Computed values

Crystal	Symmetry	System	Theory	Remark	Result	experiment
Hf3Bi2	R-3m, rhombohedral	-	HSE	-	ΔE_f -0.15 eV per atom	-
Ca2PCl	R-3m	-	optB88-vdW	-	lowest ω_opt(Γ) (< 0 if imaginary) 98.99 1/cm	-
WGeSi	I4mm, tetragonal	-	GGA-PBEsol	-	lattice parameter along the a axis 3.255 Å; lattice constant c 8.009 Å; mass per unit volume 11.14 g/cc; average nearest-neighbor distance 2.629 Å	-
SnCl3	C2/m	at 4 GPa	rVV10	doubtful: the cells may differ in a second way, such as a distortion that only some of them made, so their differences needn't come from the stated change	theoretical minimum direct energy gap 1.501 eV	-
TaVIr2O8	Immm, orthorhombic	-	DFT-LDA	-	magnetization M 0.00 Bohr magnetons per atom	-
B2CS	I-42d, tetragonal	-	MACE-MPA-0 (machine-learned potential)	-	ΔE_f -0.11 eV per atom	-
coesite (silicon(IV) oxide)	C2/c, monoclinic	-	HSE	-	theoretical bandgap energy 7.64 eV	SiO2 (quartz, P3121): band gap = 9.0 eV (approximate)
CsLiMnTe2	I-4m2, tetragonal	(001) plane strained biaxially by -0.8%	r²SCAN	not the ground state; without LO-TO splitting	highest Γ-point phonon frequency 317 1/cm	-